First-principles data

## LaHfN$_{2}$ (R$\bar{3}$m, rhombohedral), (10$\bar{1}$4) surface plane
the study of adsorption in HSE06+D4 (starting from r²SCAN's structures) results
E$_{ads}$(H) from HSE06+D4: -0.36 eV
E$_{ads}$(S) from HSE06+D4: -1.58 eV
HSE06-D4 adsorption energy of H relative to that of S: 1.21 eV

## Y$_{7}$Cu$_{2}$Te$_{2}$ (Imm2, orthorhombic)
r²SCAN+rVV10 results
remark: the magnetic order is undecided
magnetic moment: 0.00 μB per atom